Simulation summary

Calculations on Sc₄Mn₄Si₃Ge in Pm, #6 with HSEsol yield a calculated energy gap of 0.00 eV.